{"formula": "Lu2AlGaW2O12", "sg": "P-3", "xc": "LDA", "remark": "doubtful: it includes the strain energy of another functional's geometry", "formation energy from the elements [eV/atom]": -2.91}
{"formula": "WNb", "sg": "Fd-3m", "xc": "rev-vdW-DF2", "formation energy from the elements [eV/atom]": -0.05}
{"formula": "C4SiGe3", "sg": "R3m, No. 160", "xc": "MACE-MPA-0 (machine-learned potential)", "formation energy from the elements [eV/atom]": 0.77}
{"formula": "TaMoCN", "sg": "P-3m1, No. 164", "xc": "PBEsol", "formation energy from the elements [eV/atom]": -0.53}
{"formula": "Ti2N2S", "sg": "P-3m1, No. 164", "xc": "r2SCAN", "formation energy from the elements [eV/atom]": -1.62}
{"formula": "RbLiO6", "sg": "C2/m, No. 12", "xc": "PBEsol", "formation energy from the elements [eV/atom]": -0.57}
{"formula": "HgCd3S2Se2", "sg": "R3m", "xc": "optB86b-vdW", "formation energy from the elements [eV/atom]": -0.50}
{"formula": "K2AcLaSe4", "sg": "P2/m, No. 10", "xc": "SCAN+rVV10", "formation energy from the elements [eV/atom]": -2.06}
{"formula": "Ca2PdZnP2", "sg": "P-6m2, No. 187", "xc": "SCAN", "formation energy from the elements [eV/atom]": -0.98}
{"formula": "V3Co6Zn2Ga", "sg": "Immm, No. 71", "xc": "PBEsol", "formation energy from the elements [eV/atom]": -0.23}
{"formula": "LaRu2Ga2B", "sg": "P4/mmm, No. 123", "xc": "vdW-DF3-opt1", "formation energy from the elements [eV/atom]": -0.62}
{"formula": "BaMg2Pt", "sg": "R3m, No. 160", "xc": "SCAN", "remark": "doubtful: it includes the strain energy of another functional's geometry", "formation energy from the elements [eV/atom]": -0.63}
{"formula": "La2Y2PSbBi2", "sg": "P2/m, No. 10", "xc": "r2SCAN+D3(BJ)", "formation energy from the elements [eV/atom]": -1.39}
{"formula": "CsVOBr4", "sg": "C2, No. 5", "xc": "PBEsol", "formation energy from the elements [eV/atom]": -1.49}
{"formula": "IrPd", "sg": "P-6m2", "xc": "PET-OMAD-S (machine-learned potential)", "formation energy from the elements [eV/atom]": 0.15}
{"formula": "SnSb2S2Te2", "sg": "R3m", "xc": "MACE-MPA-0 (machine-learned potential)", "remark": "doubtful: it includes the strain energy of another functional's geometry", "formation energy from the elements [eV/atom]": -0.21}
{"formula": "BaCuAgSnS3Se", "sg": "P1", "xc": "HSE06", "formation energy from the elements [eV/atom]": -0.90}
{"formula": "Mn2AlSi2", "sg": "P-3m1, No. 164", "xc": "r2SCAN+rVV10", "remark": "not the ground state", "formation energy from the elements [eV/atom]": -0.17}
{"formula": "In2MnMgF6", "sg": "Fm-3m, No. 225", "xc": "PBEsol", "formation energy from the elements [eV/atom]": -2.34}
{"formula": "Ta3TiC4", "sg": "Pmmm, No. 47", "xc": "r2SCAN+SOC", "formation energy from the elements [eV/atom]": -0.86}
{"formula": "Sc3GeSe2", "sg": "Immm, No. 71", "xc": "optB86b-vdW", "remark": "doubtful: it includes the strain energy of another functional's geometry", "formation energy from the elements [eV/atom]": -1.48}
{"formula": "Cs2SrSnTe4", "sg": "I-42m, No. 121", "xc": "HSE06", "formation energy from the elements [eV/atom]": -1.07}
{"formula": "CoNiW2P4", "sg": "P-3m1, No. 164", "xc": "r2SCAN+rVV10", "formation energy from the elements [eV/atom]": -0.53}
{"formula": "ZrTaZn", "sg": "Imma, No. 74", "xc": "r2SCAN", "formation energy from the elements [eV/atom]": -0.08}